Simulation summary

Q: What does HSE06+D3 give for Al2O (aluminum(I) oxide) (Fmmm)?
A: The cell volume per atom is 16.8 Å3/atom.

Q: What does r2SCAN give for the (210) surface of galena (PbS) (Fm-3m)?
A: The surface energy γ is 0.28 J m⁻².

Q: What does r2SCAN give for Al4Si2C5 (R-3m)?
A: The magnetization M is 0.00 μB per atom.

Task: estimate the r2SCAN result for Li12U3WN12 (Im-3m).
Answer: enthalpy of formation -1.02 eV/atom

Q: What does r2SCAN+rVV10 give for Li2Sn2Te3 (R-3m)?
A: The static k value is 181.6.

Task: estimate the phonons alone in r2SCAN, at 300 K result for ErHg2In (Fm-3m).
Answer: r2SCAN electron mean free path at 300 K 9.1 nm

Q: What does r2SCAN+rVV10 give for the (011) surface plane of K5InSe4 (P21/c)?
A: The surface energy γ is 0.28 J m⁻².

Q: What does r2SCAN+U give for CsNaV2Si4O12 (C2/m) (temperature: 300)?
A: The 4-phonon to total scattering rate ratio τ_4ph⁻¹/τ_tot⁻¹ for heat-carrying modes (phonon BTE, r2SCAN+U, 300 K) is 5.5 % and the phonon mean free path at 50% cumulative lattice thermal conductivity at 300 K (BTE, r2SCAN+U) is 17.9 nm.

Task: estimate the HSE06 result for Cs2RbVTe4 (Pnma).
Answer: computed smallest direct band-gap energy Eg,dir 1.71 eV and computed Eg^SOC 1.64 eV

Task: estimate the r2SCAN+rVV10 result for ZnCoS2 (P-4m2).
Answer: cell volume per atom 18.6 Å3/atom

Q: What does r2SCAN give for FeIrSb5Te (C2/m)?
A: The crystallographic density Dx is 8.34 g cm⁻³, the energy relative to competing phases is 40 meV atom⁻¹ and the atomization energy per atom is 3.54 eV/atom.

Q: What does r2SCAN with the gap of HSE06, with independent particles give for PbTi2SnW2O12 (Pc)?
A: The imaginary refractive index k of the film at 532 nm is 0.00 and the refractive index n of the film at 532 nm is 2.75.

Task: estimate the r2SCAN result for PbZnF6 (R-3).
Answer: bulk modulus B0 26 GPa

Q: What does LDA give for K5Li2Te2 (P4/nmm) (compare: mixture)?
A: The volume in the local-density approximation is 39.42 Å3/atom and the E_f (LDA) is -0.735 eV/atom.

Q: What does r2SCAN give for Cs3SrBiZrTe3 (P21)?
A: The magnetization M is 0.00 μB per atom.

Task: estimate the HSE06 result for Cs2RbBiTe3 (P213).
Answer: computed Eg 2.12 eV